Relaxed structures from a DFT study of the etch step (*N)3Si(NH2) + HF(g) → (*N)2SiF(NH2) + *NH (HF breaking the Si-N back bond) on amorphous Si3N4 with 4.3 NH2 and 4.3 NH per nm²

They can include metastable forms, forms that only their symmetry keeps from distorting, and reference structures, such as a clean host or a free molecule. Many lattices were held, and may come from another functional. Learned potentials proposed many of the starting structures, and made any amorphous part.

A slab (1 F, 29 H, 46 N and 31 Si atoms), relaxed in r2SCAN+rVV10 with the first 39 atoms held:
107
Lattice="10.7284 0 0 0.5929 10.8538 0 0 0 25" pbc="T T F"
H 2.188 4.547 6
H 5.754 2.33 6.18
H 10.494 4.261 6.169
H 3.997 7.335 6.398
H 6.981 8.052 6.418
H 3.483 2.948 6.589
H 6.258 10.457 6.727
H 5.228 4.859 6.786
Si 1.007 4.577 6.898
H 1.956 8.568 7.009
H 10.335 1.802 7.179
N 3.734 6.919 7.282
Si 5.192 1.868 7.478
N 3.711 2.662 7.536
N 8.811 6.255 7.483
H 2.967 10.382 7.474
N 5.474 0.144 7.553
H 8.732 0.884 7.606
H 11.187 8.916 7.608
N 0.959 6.191 7.706
Si 7.428 7.49 7.714
N 8.138 0.096 7.828
Si 4.791 5.75 7.882
Si 2.231 7.385 7.867
N 10.335 8.554 8.019
N 1.193 3.546 8.275
Si 10.277 6.88 8.401
N 3.258 10.443 8.433
Si 10.619 2.415 8.501
N 6.178 6.616 8.522
Si 6.697 0.455 8.707
N 6.376 2.136 8.839
Si 2.889 3.427 8.774
Si 9.291 9.658 8.783
Si 8.696 4.95 8.914
N 7.897 8.588 8.904
N 9.094 3.269 8.985
N 3.942 4.813 9.137
N 2.371 7.853 9.543
Si 2.264 0.797 9.611
N 0.544 1.137 9.551
Si 3.48 9.261 9.634
Si 7.493 3.037 9.834
N 9.806 5.952 9.788
N 7.27 4.743 9.883
N 3.076 2.262 9.997
N 4.978 8.646 10.018
Si 6.638 8.919 10.036
Si 6.424 6.206 10.219
N 7.1 10.535 10.338
N 9.644 10.542 10.308
Si 3.918 5.094 10.822
N 3.414 10.564 10.809
Si 10.539 0.256 10.883
Si 1.959 7.065 11.112
N 7.02 7.602 11.096
N 5.005 6.283 11.234
N 2.295 5.335 11.294
N 7.797 2.486 11.47
Si 9.999 5.758 11.461
Si 8.421 10.349 11.5
Si 3.66 2.454 11.615
N 4.651 3.791 11.588
Si 4.719 7.938 11.626
N 0.962 9.668 11.594
N 11.096 7.054 11.754
N 10.487 4.121 11.88
N 3.039 7.987 12.15
N 4.734 1.264 12.231
Si 9.447 2.733 12.235
N 10.52 1.349 12.251
Si 4.374 10.701 12.255
Si 1.431 4.263 12.411
Si 10.618 8.578 12.413
N 8.942 8.882 12.351
H 5.096 4.032 12.469
N 8.684 6.036 12.493
Si 6.435 1.792 12.557
N 2.238 2.721 12.584
Si 7.891 7.528 12.559
N 5.277 9.279 12.609
Si 2.133 9.355 12.831
N 7.392 0.413 12.889
Si 1.31 1.402 13.231
H 8.536 5.473 13.341
N 2.939 10.817 13.315
H 5.468 9.06 13.58
H 7.825 10.675 13.694
N 6.185 2.836 13.874
N 0.842 8.818 13.866
N 9.079 2.853 14.001
N 1.333 4.874 14.026
N 7.031 7.524 14.05
H 6.736 3.635 14.203
H 0.62 5.574 14.193
H 8.446 2.093 14.257
H 5.321 2.731 14.385
H 8.622 3.774 14.388
H 2.2 5.19 14.447
H 9.98 2.636 14.495
H 7.128 6.628 14.538
H 0.936 8.137 14.606
H 7.245 8.27 14.699
N 0.826 1.833 14.839
F 7.848 4.868 14.798
H 1.364 2.59 15.245
H 0.747 1.061 15.489
